ordered Hf0.25Zr0.75P (P3m1, no. 156), P_i^0 defect, 32-atom supercell, referenced to the pure elements
functional: DFT-r2SCAN
defect formation energy: 3.31 eV

La8AgGa2 (P-1), neutral Ga vacancy, 33-atom cell, from the pure elements
functional: DFT-HSE06
remark: doubtful: it includes the strain energy of another functional's geometry
defect formation energy: 1.60 eV